Calculated properties

rock-salt RbH in Fm-3m, #225, (110) slab, film thickness 12.6 Å by PBE+D3(BJ) (remark: doubtful: it includes the strain energy of another functional's geometry) -> surface energy 0.35 J/m2
TaWTe4 in P-6m2 by rev-vdW-DF2 -> formation energy -0.16 eV/atom
AgInBr4 in P21/c by PET-OMat-S+D3(BJ) (machine-learned potential) -> volume 28.8 Å³/atom
BaSr2Zr2SnO9 in Cmmm, #65 by DFT (r2SCAN) (remark: doubtful) -> hole mass (harmonic mean over directions) 1.225 m_e